First-principles data

Al5Co3IrPt (P4mm)
functional: DFT-PBEsol
ΔE_f: -0.7 eV atom⁻¹

YRh3B2 (P6/mmm)
functional: DFT (LDA)
remark: doubtful: it includes the strain energy of another functional's geometry
ΔE_f: -0.7 eV atom⁻¹

Ba3Sc2O7 (I4/mmm)
functional: SCAN+rVV10
ΔE_f: -3.1 eV atom⁻¹

PtSe2 (R-3m)
functional: HSE06+D3(BJ)
remark: doubtful: it includes the strain energy of another functional's geometry
ΔE_f: -0.4 eV atom⁻¹

HfSe8Sn2Zr (P3m1)
functional: rev-vdW-DF2
ΔE_f: -0.8 eV atom⁻¹

NbRu3TaW (P4mm)
functional: revTPSS
remark: doubtful: it includes the strain energy of another functional's geometry
ΔE_f: -0.1 eV atom⁻¹

CuGe2Ir4Mn (P4/mmm)
functional: DFT-PBEsol
remark: not the ground state
ΔE_f: -0.1 eV atom⁻¹

Bi2MgPb (P4/mmm)
functional: DFT-r2SCAN
ΔE_f: 0.0 eV atom⁻¹

Na3Te4V (I-43m)
functional: r2SCAN+D3(BJ)-ATM
ΔE_f: -0.7 eV atom⁻¹

Au4Hf (I4/m)
functional: MS1
remark: doubtful: it includes the strain energy of another functional's geometry
ΔE_f: -0.5 eV atom⁻¹

SnAu2GeP4 (I-42m)
functional: rMS-RPBEl
ΔE_f: 0.0 eV atom⁻¹

AgAsSr (P-6m2)
functional: TM
ΔE_f: -0.7 eV atom⁻¹

TeAsBr (P3m1)
functional: PBEsol+D3(BJ)
ΔE_f: -0.4 eV atom⁻¹

FeHf2Si2 (P4/mbm)
functional: DFT-r2SCAN
remark: doubtful: a missing or small moment may come from starting with too little spin, or none
ΔE_f: -0.6 eV atom⁻¹

Hf2S2Se4Ta (P3m1)
functional: PET-OMat-S (machine-learned potential)
remark: doubtful: it includes the strain energy of another functional's geometry
ΔE_f: -1.2 eV atom⁻¹

GeRh4TiZn2 (P4/mmm)
functional: r2SCAN+SOC
remark: doubtful: it includes the strain energy of another functional's geometry
ΔE_f: -0.7 eV atom⁻¹